Calculated properties

| Compound | Space group | Theory | Effective mass of electrons [m₀] |
|---|---|---|---|
| MgCd2Zn3S6 | P31m | DFT (LDA) | 0.16 |